- PdNi5Al6 in C2/m, (001) surface, 18.4 Å film: DFT (PBEsol) density of states within about 0.2 eV of the Fermi level 0.446 states/eV per atom
- CoNiGeSi, (001) film, about 9 Å thick (on the ordered crystal's own axes), with Ir for the outermost Co: DFT (PBEsol) work function 4.61 eV